We ran r2SCAN+rVV10 on the etch step (*Ge)GeF3 + HF(g) → *GeH + GeF4(g) (HF breaking the last Ge-Ge back bond; once the site has reacted with 2 F2) on Ge(110), with one F on each top Ge atom (1.36 nm² cell) and found that its Ge-F distance at the transition state (a bond that the reaction forms) is 1.97 Å, its Ge-H distance at the transition state (a bond that the reaction forms) is 1.85 Å, its F-H distance at the transition state (a bond that the reaction breaks) is 1.17 Å, its Ge-Ge distance at the transition state (a bond that the reaction breaks) is 2.80 Å and its lower bound on the transition state's imaginary frequency is 855 cm-1.